Compound, System, Functional, Remark, Result
amorphous Al2O3 with 7.2 OH per nm², "reaction [C6H6N]* + GaCl3 → Cl* + [C6H6N]GaCl2 at a full inhibitor layer of aniline (bound by aniline + OH* → C6H6N* + H2O; 4.5 per nm²), less one molecule per cell,, 1.11 nm² cell, gas at 10 Pa", transition-state theory on ωB97M-V//r2SCAN+rVV10, "not checked against measurements; from a constrained structure, not a true saddle; one patch of a glass that a learned potential made; the slab has a lower form; with estimated vibrations", log10[k(250 °C)/s⁻¹] for the adsorbed precursor state reacting 5.1
bare Ru(0001), "tetrakis(dimethylamido)hafnium adsorbed on a full inhibitor layer of benzenethiol (bound by PhSH → C6H5S* + ½ H2; 1.9 per nm²), 1.57 nm² cell", transition-state theory on r2SCAN+rVV10, not checked against measurements; with estimated vibrations, "activation energy for molecular desorption from the Arrhenius equation at 250 °C 0.79 eV; log₁₀ of the Arrhenius prefactor for desorption of the intact molecule, in s⁻¹, at 250 °C 19.1; log10 of the rate coefficient for molecular desorption in s⁻¹ at 150 °C 9.7; log10 of the rate coefficient for molecular desorption in s⁻¹ at 250 °C 11.5; log10 of the rate coefficient for molecular desorption in s⁻¹ at 350 °C 12.7"
bare tungsten(110), "reaction Zr(NMe2)4 → C8H23N4Zr* + H* (by C-H scission; Zr(NMe2)4 = tetrakis(dimethylamido)zirconium) at a full inhibitor layer of butanethiol (bound by BuSH → C4H9S* + ½ H2; 6.1 per nm²), less one molecule per cell,, 1.48 nm² cell, gas at 10 Pa", transition-state theory on rev-vdW-DF2//r2SCAN+rVV10, "not checked against measurements; from a constrained structure, not a true saddle; the final products' energy is unknown; the reference layer relaxed to a lower form; with estimated vibrations", "log10 of the net rate per site in s⁻¹ at 150 °C, ignoring competing reactions -51.2; log10 of the net rate per site in s⁻¹ at 250 °C, ignoring competing reactions -42.8; log10 of the net rate per site in s⁻¹ at 350 °C, ignoring competing reactions -37.0"
bare TiN(100) slab, "reaction RuCpEt(CO)2 → Ru(C5H5)Et(CO)* + CO* (RuCpEt(CO)2 = dicarbonyl(cyclopentadienyl)(ethyl)ruthenium) at a full inhibitor layer of butanethiol (bound by BuSH → C4H9S* + ½ H2; 5.6 per nm²), less one molecule per cell,, 1.78 nm² cell, gas at 10 Pa", transition-state theory on rev-vdW-DF2//r2SCAN+rVV10, "not checked against measurements; a higher saddle may lie on the way; a spectator ligand has slipped on or left its metal; an unconfirmed saddle; its electronic state is in doubt; the inhibitors move aside, over an unknown barrier; the reference layer relaxed to a lower form; with estimated vibrations", log10[k(250 °C)/s⁻¹] for the adsorbed precursor state reacting -17.8
amorphous MoO3 with 4.1 OH/nm² (model of the native oxide on Mo), "reaction O-H* + Ru(EtCp)2 → O-Ru(EtCp)* + EtCpH (Ru(EtCp)2 = bis(ethylcyclopentadienyl)ruthenium) at a full inhibitor layer of butanethiol (bound by BuSH + OH* → C4H9S* + H2O; 4.1 per nm²), less one molecule per cell,, 1.46 nm² cell, gas at 10 Pa", transition-state theory on rev-vdW-DF2//r2SCAN+rVV10, "not checked against measurements; a spectator ligand has slipped on or left its metal; from a constrained structure, not a true saddle; its electronic state is in doubt; one patch of a glass that a learned potential made; other bonds change too; with estimated vibrations", "log10 of the net rate per site in s⁻¹ at 150 °C, ignoring competing reactions -15.9; log10 of the net rate per site in s⁻¹ at 250 °C, ignoring competing reactions -13.1; log10 of the net rate per site in s⁻¹ at 350 °C, ignoring competing reactions -11.1"
amorphous SiO2 with 4.1 OH per nm², "reaction RuCpEt(CO)2 → Ru(C5H5)Et(CO)* + CO (RuCpEt(CO)2 = dicarbonyl(cyclopentadienyl)(ethyl)ruthenium) at a full inhibitor layer of bis(dimethylamino)dimethylsilane (bound by SiMe2(NMe2)2 + H* → SiC4H12N* + C2H7N; 2.1 per nm²), less one molecule per cell,, 1.45 nm² cell", optB88-vdW//r2SCAN+rVV10, "not checked against measurements; from a constrained structure, not a true saddle; one patch of a glass that a learned potential made; the reference layer relaxed to a lower form; the slab has a lower form", "E_TS − E(separated reactants) 1.57 eV; activation barrier relative to the adsorbed state 2.59 eV; change in transition-state energy on inhibition, inhibited minus uninhibited, most favourable site on each surface 0.55 eV"
a-HfO2 surface covered with fluorine at 6.7 atoms/nm², "MoO2Cl2 adsorbed on a full inhibitor layer of butanethiol (bound by BuSH + F* → C4H9S* + HF; 4.2 per nm²), less one molecule per cell,, 1.19 nm² cell", ωB97M-V//r2SCAN+rVV10, not checked against measurements; one patch of a glass that a learned potential made; the slab has a lower form, molecular adsorption energy (negative if bound) -1.09 eV
"native cobalt oxide, modelled as wurtzite CoO(0001) with 5.7 bridging OH/nm²", "reaction O-H* + RuCpEt(CO)2 → O-RuEt(CO)2* + CpH (RuCpEt(CO)2 = dicarbonyl(cyclopentadienyl)(ethyl)ruthenium), 1.40 nm² cell", HSE06-D3(BJ)//r2SCAN+rVV10, not checked against measurements, "E(adsorbed products) − E(separated reactants) 0.43 eV; overall reaction energy, separated reactants to separated products 0.57 eV; reaction energy for desorption of the gaseous product 0.14 eV"
bare molybdenum(110), "MoF6 adsorbed on a full inhibitor layer of butanal (bound by butanal → C4H7O* + ½ H2; 5.9 per nm²), 1.54 nm² cell", r2SCAN+rVV10, "not checked against measurements; the adsorbed precursor is ionized, so this holds only at about one per cell", molecular adsorption energy (negative if bound) -1.69 eV
"amorphous WO3 with 4.1 OH per nm² (a model of tungsten's native oxide), carrying the product of O-H* + Mo(MeCp)(CO)2(NO) → O-Mo(CO)2(NO)* + MeCpH", "reaction Mo(CO)2(NO)* + H2 → Mo(CO)(NO)(H2)* + CO, 1.46 nm² cell, gas at 10 Pa", transition-state theory on HSE06-D3(BJ)//r2SCAN+rVV10, "not checked against measurements; an approximate top, which may be no true saddle; one patch of a glass that a learned potential made; the precursor's own reaction is doubtful", log10 of the reaction probability per surface collision at 250 °C -11.9
"β-Si3N4(0001) with 6.0 OH and 6.0 NH per nm², carrying the product of O-H* + Mo(NtBu)2(NMe2)2 → O-Mo(NtBu)2(NMe2)* + HNMe2", "reaction Mo(NtBu)2(NMe2)* + H2 → MoH(NtBu)2* + HNMe2, 1.50 nm² cell, gas at 10 Pa", transition-state theory on optB88-vdW//r2SCAN+rVV10, not checked against measurements; the adsorbed and transition states count from slightly different forms of the surface; the precursor's own reaction is doubtful; the reference surface relaxed to a lower form; the slab has a lower form, "activation energy of the reaction from the adsorbed state, from the local Arrhenius slope at 250 °C 1.53 eV; log10[k(250 °C)/s⁻¹] for the adsorbed precursor state reacting -4.3"
bare copper(111), "bis(ethylcyclopentadienyl)ruthenium adsorbed on a full inhibitor layer of butyl(dimethylamino)dimethylsilane (bound by SiMe2(nBu)(NMe2) → SiC8H20N* + ½ H2; 1.3 per nm²), less one molecule per cell,, 1.48 nm² cell", r2SCAN+rVV10, -, "nearest-neighbor distance from the molecule's H to surface Cu 2.71 Å; z(Ru, precursor) − z(top heavy atom, undisturbed layer) -0.2 Å; q_Bader of the adsorbed molecule -0.07 e"